Relaxed structures from a DFT study of an S vacancy near the interface of amorphous HfO2 on monolayer WS2

They can include metastable forms and reference structures, such as a clean host or a free molecule. Learned potentials proposed many of the starting structures, and made any amorphous part.

A reaction's end (H9Hf46O96S31W16, charge +1), relaxed in HSE06+D3(BJ):
198
Lattice="12.6808 0 0 0 10.9819 0 0 0 19.6542" pbc="T T T"
S 4.49 1.214 1.548
S 7.671 1.202 1.52
S 10.876 1.216 1.541
S 6.076 3.964 1.518
S 9.284 3.957 1.509
S 7.672 6.712 1.523
S 10.928 6.704 1.533
S 12.491 9.413 1.542
S 1.35 1.238 1.554
S 2.895 4.012 1.585
S 12.49 4.009 1.55
S 4.433 6.714 1.589
S 2.911 9.416 1.573
S 6.069 9.434 1.574
S 9.294 9.448 1.572
H 1.351 6.702 2.143
W 2.916 0.299 3.109
W 6.086 0.3 3.093
W 9.269 0.313 3.079
W 12.456 0.289 3.09
W 7.68 3.049 3.051
W 1.343 3.074 3.129
W 4.505 3.055 3.095
W 10.873 3.068 3.073
W 6.087 5.79 3.079
W 9.28 5.793 3.051
W 12.489 5.814 3.127
W 1.35 8.495 3.137
W 4.483 8.523 3.136
W 7.677 8.523 3.092
W 10.909 8.515 3.088
W 2.895 5.808 3.164
S 7.678 1.232 4.622
S 10.849 1.231 4.619
S 6.112 3.96 4.622
S 9.266 3.97 4.604
S 7.694 6.689 4.622
S 10.857 6.676 4.63
S 9.287 9.435 4.603
S 1.327 1.213 4.654
S 4.509 1.222 4.65
S 2.951 3.976 4.689
S 12.425 3.998 4.662
S 1.342 6.71 4.728
S 4.519 6.677 4.682
S 12.475 9.444 4.651
S 2.897 9.451 4.682
S 6.102 9.45 4.659
H 9.057 10.12 6.712
H 11.144 7.468 7.133
O 2.445 2.066 7.216
H 9.015 3.444 7.169
O 12.034 2.599 7.321
O 11.857 10.681 7.257
O 12.067 7.556 7.381
O 9.121 10.827 7.357
H 6.272 5.483 7.473
Hf 10.701 1.223 7.584
O 1.568 4.81 7.617
O 6.697 6.35 7.561
O 3.594 6.676 7.644
O 5.296 3.941 7.807
O 4.274 9.848 7.83
O 8.932 2.847 7.924
O 1.873 9.826 7.963
Hf 3.06 0.569 8.333
O 5.137 1.146 8.269
Hf 1.013 2.902 8.341
Hf 3.568 4.788 8.31
O 10.976 5.047 8.346
Hf 12.62 9.328 8.428
O 7.529 9.03 8.501
Hf 0.073 5.866 8.586
Hf 3.219 8.278 8.648
Hf 6.552 2.645 8.684
Hf 5.944 10.267 8.864
O 1.254 7.572 9.062
O 7.467 0.727 9.263
O 1.021 1.168 9.309
Hf 7.172 7.099 9.278
O 9.075 6.477 9.45
O 10.669 8.884 9.419
Hf 9.066 10.099 9.432
O 10.45 0.747 9.47
O 2.932 3.259 9.591
O 7.458 4.431 9.578
Hf 9.584 4.451 9.626
O 5.263 8.133 9.585
O 0.531 4.303 9.892
O 3.689 5.589 10.19
O 3.137 0.223 10.334
O 0.417 9.755 10.373
O 5.921 2.592 10.546
O 12.172 6.591 10.466
O 11.079 3.238 10.601
O 3.026 8.329 10.768
O 5.762 10.617 10.794
O 8.424 8.587 10.872
O 8.525 2.693 11.046
Hf 10.19 7.395 10.959
O 6.462 6.267 11.095
Hf 1.146 0.576 11.207
Hf 0.855 7.99 11.196
Hf 10.277 1.617 11.35
Hf 4.589 7.028 11.317
O 8.845 10.976 11.333
O 10.237 5.387 11.392
Hf 7.073 1.117 11.451
Hf 2.938 4.032 11.477
Hf 6.827 4.21 11.581
Hf 12.178 4.716 11.649
Hf 4.017 10.251 11.88
O 1.5 5.456 11.978
O 1.781 2.35 12.114
O 11.617 8.309 12.14
O 12.022 0.82 12.219
O 4.874 4.296 12.316
O 5.195 8.652 12.506
O 2.055 10.295 12.505
Hf 8.256 9.354 12.785
O 9.265 7.454 13.013
O 1.505 7.932 13.046
O 4.54 0.698 13.055
O 6.849 2.487 13.066
O 8.171 4.74 13.065
O 3.755 6.591 13.169
O 7.117 10.926 13.2
O 9.798 1.755 13.326
O 12.301 3.638 13.387
O 9.948 9.888 13.544
O 2.777 4.078 13.702
O 12.186 6.209 13.672
Hf 1.779 6.123 14.001
Hf 11.05 8.003 14.072
Hf 11.176 0.42 14.158
Hf 1.321 2.653 14.163
O 6.017 6.019 14.232
Hf 8.533 3.085 14.307
Hf 8.051 6.35 14.425
Hf 5.02 7.809 14.354
O 7.178 8.379 14.413
Hf 1.603 9.504 14.399
Hf 5.893 0.965 14.462
Hf 4.631 4.536 14.466
O 12.249 9.645 14.558
O 1.704 0.597 14.693
O 3.557 9.161 14.857
O 4.79 2.575 15.168
Hf 11.565 4.845 15.19
O 9.998 6.245 15.157
O 0.938 4.617 15.344
O 12.442 1.821 15.372
O 1.362 7.589 15.39
O 10.186 3.34 15.477
O 7.819 4.602 15.547
O 3.425 5.877 15.505
O 7.518 1.861 15.559
O 5.705 10.373 15.69
O 10.185 0.605 15.835
O 9.95 8.775 15.902
O 2.265 2.653 16.135
O 11.986 6.596 16.444
O 5.239 7.876 16.386
O 7.846 7.012 16.508
O 5.284 4.577 16.642
Hf 7.064 8.978 16.596
Hf 1.284 0.782 16.737
O 1.647 9.729 16.661
Hf 3.888 9.568 16.865
Hf 11.223 2.151 17.055
Hf 4.232 2.52 17.126
Hf 10.176 7.177 17.131
O 11.828 4.141 17.181
O 8.077 10.591 17.195
O 3.338 0.594 17.331
Hf 1.223 4.045 17.313
Hf 0.828 7.781 17.256
O 12.068 0.193 17.443
Hf 7.195 5.146 17.355
Hf 10.261 10.246 17.365
Hf 7.745 1.629 17.523
Hf 3.798 6.043 17.471
O 3.063 7.971 17.831
O 1.624 5.983 17.904
O 5.801 1.636 17.958
O 0.555 2.277 18.039
O 11.621 8.512 17.966
O 3.246 4.057 18.086
O 9.739 1.356 18.217
O 7.807 3.511 18.177
O 5.645 9.525 18.168
O 9.175 5.726 18.264
O 8.987 8.583 18.284
H 5.827 10.416 18.496
H 9.548 4.909 18.603
O 5.663 6.187 18.561
H 5.826 7.052 18.945
H 8.899 8.466 19.229

A reaction's end (H9Hf46O96S31W16, charge +1), relaxed in HSE06+D3(BJ):
198
Lattice="12.6808 0 0 0 10.9819 0 0 0 19.6542" pbc="T T T"
S 7.707 1.31 1.531
S 6.11 4.069 1.547
S 9.329 4.057 1.524
S 7.706 6.814 1.531
S 10.994 6.802 1.547
S 1.392 1.339 1.577
S 4.522 1.324 1.573
S 10.924 1.322 1.553
S 12.549 4.127 1.578
S 4.444 6.828 1.617
S 2.943 9.505 1.597
S 6.104 9.548 1.584
S 12.546 9.495 1.557
S 9.334 9.555 1.568
S 2.928 4.135 1.657
W 2.952 0.402 3.133
W 6.125 0.407 3.108
W 9.309 0.415 3.081
W 12.498 0.387 3.103
W 4.554 3.157 3.134
W 7.723 3.155 3.067
W 10.915 3.173 3.092
W 6.123 5.897 3.101
W 9.32 5.895 3.06
W 7.718 8.632 3.092
W 10.945 8.62 3.09
W 1.376 3.165 3.163
W 2.905 5.944 3.208
W 12.562 5.934 3.154
W 1.393 8.563 3.159
W 4.528 8.636 3.156
S 7.723 1.336 4.632
S 10.884 1.327 4.628
S 6.163 4.071 4.644
S 9.308 4.076 4.616
S 7.738 6.801 4.628
S 10.897 6.784 4.63
S 9.327 9.538 4.601
S 1.359 1.302 4.674
S 4.55 1.319 4.676
S 2.986 4.086 4.715
S 12.462 4.107 4.681
S 4.559 6.795 4.704
S 2.933 9.549 4.697
S 12.512 9.535 4.653
S 6.153 9.559 4.671
S 1.376 6.821 4.774
H 9.011 10.132 6.692
H 11.197 7.482 7.01
H 8.963 3.441 7.147
O 2.444 2.094 7.244
O 12.001 2.608 7.343
O 11.832 10.694 7.266
H 6.245 5.471 7.444
O 12.078 7.566 7.383
O 9.092 10.816 7.361
Hf 10.667 1.23 7.553
O 1.542 4.81 7.627
O 6.677 6.332 7.553
O 3.576 6.662 7.661
O 5.276 3.932 7.811
O 4.252 9.849 7.835
O 8.893 2.857 7.916
O 1.852 9.832 7.97
Hf 3.045 0.576 8.333
O 5.123 1.141 8.269
Hf 0.983 2.905 8.343
Hf 3.541 4.77 8.297
O 10.963 5.048 8.346
Hf 12.599 9.34 8.418
O 7.514 9.013 8.502
Hf 0.054 5.874 8.576
Hf 3.192 8.278 8.633
Hf 6.535 2.641 8.668
Hf 5.929 10.257 8.847
O 1.235 7.575 9.076
O 7.448 0.716 9.264
O 0.997 1.168 9.308
Hf 7.155 7.078 9.26
O 9.059 6.468 9.437
O 10.655 8.877 9.423
Hf 9.052 10.089 9.417
O 10.412 0.754 9.451
O 2.916 3.255 9.608
O 7.439 4.428 9.577
Hf 9.565 4.444 9.605
O 5.248 8.123 9.569
O 0.515 4.303 9.896
O 3.665 5.58 10.191
O 3.113 0.24 10.339
O 0.392 9.761 10.374
O 5.911 2.582 10.538
O 12.153 6.585 10.469
O 11.059 3.229 10.588
O 3.011 8.349 10.757
O 5.733 10.604 10.781
Hf 10.169 7.383 10.944
O 8.408 8.567 10.873
O 8.505 2.684 11.044
O 6.442 6.251 11.091
Hf 1.123 0.582 11.199
Hf 0.828 7.998 11.187
Hf 10.254 1.606 11.328
Hf 4.577 7.033 11.278
O 8.83 10.957 11.328
Hf 7.057 1.097 11.428
O 10.212 5.377 11.384
Hf 2.922 4.036 11.471
Hf 6.814 4.193 11.572
Hf 12.152 4.705 11.63
Hf 3.988 10.237 11.862
O 1.464 5.446 11.989
O 1.749 2.358 12.12
O 11.588 8.305 12.135
O 11.996 0.82 12.215
O 4.861 4.253 12.327
O 5.173 8.637 12.508
O 2.028 10.3 12.505
Hf 8.227 9.323 12.777
O 9.237 7.433 13.028
O 1.485 7.936 13.042
O 4.509 0.667 13.065
O 6.833 2.451 13.063
O 8.148 4.722 13.076
O 3.726 6.579 13.112
O 7.087 10.889 13.176
O 9.767 1.742 13.315
O 12.267 3.641 13.389
O 9.908 9.877 13.552
O 2.758 4.079 13.709
O 12.161 6.221 13.703
Hf 1.749 6.128 13.985
Hf 11.138 0.415 14.143
Hf 11.018 8.005 14.062
Hf 1.3 2.659 14.153
O 5.987 5.989 14.235
Hf 8.506 3.058 14.299
Hf 4.958 7.761 14.325
Hf 5.886 0.917 14.438
Hf 8.023 6.328 14.442
O 7.136 8.343 14.428
Hf 1.572 9.516 14.39
Hf 4.613 4.495 14.454
O 12.226 9.655 14.531
O 1.716 0.621 14.695
O 3.521 9.13 14.853
O 4.795 2.532 15.152
Hf 11.534 4.828 15.181
O 9.981 6.228 15.185
O 0.912 4.614 15.331
O 12.431 1.815 15.37
O 3.435 5.927 15.446
O 1.308 7.592 15.392
O 10.155 3.319 15.478
O 7.511 1.809 15.55
O 7.761 4.567 15.55
O 5.663 10.313 15.676
O 10.174 0.582 15.838
O 9.98 8.731 15.905
O 2.281 2.711 16.158
O 5.146 7.786 16.407
O 12 6.509 16.546
O 7.805 6.986 16.527
Hf 7.019 8.934 16.599
O 1.617 9.744 16.636
Hf 1.262 0.795 16.728
O 5.182 4.535 16.668
Hf 3.859 9.61 16.837
Hf 11.202 2.116 17.055
Hf 4.275 2.449 17.103
O 11.81 4.101 17.17
Hf 10.187 7.146 17.155
O 8.069 10.512 17.161
O 3.326 0.591 17.301
Hf 1.161 4.056 17.29
Hf 0.83 7.777 17.264
O 12.065 0.182 17.431
Hf 7.18 5.09 17.369
Hf 3.871 6.253 17.375
Hf 10.275 10.204 17.369
Hf 7.76 1.558 17.507
O 1.771 5.947 17.834
O 3.018 8.053 17.848
O 5.801 1.538 17.913
O 11.65 8.517 17.941
O 0.539 2.27 18.026
O 5.607 9.479 18.143
O 9.725 1.294 18.212
O 7.767 3.439 18.157
O 9.141 5.669 18.231
O 3.214 3.846 18.294
O 9.047 8.553 18.318
H 5.805 10.342 18.528
O 5.644 6.108 18.562
H 9.514 4.903 18.674
H 5.845 6.809 19.188
H 3.206 3.889 19.263
H 8.984 8.456 19.27
